Simulation summary

Mg$_3$Cd$_4$Hg$_2$Zn$_3$S$_{12}$ [P31m] by PET-MAD-S 1.6 (machine-learned potential) => atomic volume 23 Å³ per atom
ordered Ga$_{0.5}$Al$_{0.5}$P [P3m1] by GFN1-xTB (tight binding) => atomic volume 22 Å³ per atom
ScAlO3 [R3c], (11-20) surface, 7.5 Å film by LDA => specific surface energy 1.8 J m⁻²
bcc elemental tantalum (001), t$_{film}$ = 8.3 Å by PBEsol => specific surface energy 2.8 J m⁻²; vs experiment: Ta (Im-3m): mean surface energy 2.5 J/m² (solid-vapor, at the melting point)